Within r²SCAN, the Mn (310) surface (space group Im-3m) is found to have a surface energy γ of 1.75 J m⁻².